Simulation summary

triclinic Na3LiW2O8 (sodium lithium tungsten oxide) (space group P1, No. 1), gap: G0W0 by G0W0@r2SCAN => computed minimum direct G0W0 band gap without excitonic effects 6.32 eV
trigonal K2HfSe3 (potassium hafnium selenide) (space group P-31m, No. 162), gap: G0W0 by G0W0@r2SCAN => computed minimum direct G0W0 band gap without excitonic effects 3.38 eV
Cs2Zr3O7 (space group P-421m), gap: G0W0 by G0W0@r2SCAN => computed minimum direct G0W0 band gap without excitonic effects 6.10 eV
pseudowollastonite-type strontium metagermanate, gap: G0W0 by G0W0@r2SCAN => computed minimum direct G0W0 band gap without excitonic effects 6.48 eV
monoclinic VSbO4 (vanadium antimonate) (space group C2/c, No. 15), gap: G0W0 by G0W0@r2SCAN => computed minimum direct G0W0 band gap without excitonic effects 3.61 eV
GaSnO(BO3) (space group Pmn21), gap: G0W0 by G0W0@r2SCAN => computed minimum direct G0W0 band gap without excitonic effects 4.91 eV
P8O19 (space group Pm), gap: G0W0 by G0W0@r2SCAN => computed minimum direct G0W0 band gap without excitonic effects 8.95 eV
monoclinic K2Si2O5 (dipotassium disilicate) (space group C2/c, No. 15), gap: G0W0 by G0W0@r2SCAN => computed minimum direct G0W0 band gap without excitonic effects 7.67 eV